Be2GeSiBi4 in I-4, no. 82
functional: PET-OMat-S (machine-learned potential)
formation energy: 0.31 eV/atom